Calculated properties

DFT (PBEsol) gives HfTiCSi (Pmn2<sub>1</sub>, no. 31) a longest Ti bond length in the first coordination shell of 2.646 Å.